First-principles data

crystal & space group & system & functional & relative volume change [%] \\
\hline
rhombohedral ordered CGe0.5Si0.5 & No. 160 & under an applied pressure of 4 GPa & r²SCAN+rVV10 & -3.945 \\
trigonal NiCu10Al3 & No. 156 & under an applied pressure of 12 GPa & DFT (r2SCAN) & -6.710 \\
tetragonal Sc6AlN7 & No. 139 & under an applied pressure of 3 GPa & DFT (r2SCAN) & -1.349 \\
tetragonal NbCo3 & No. 139 & under an applied pressure of 6 GPa & DFT (PBEsol) & -2.399 \\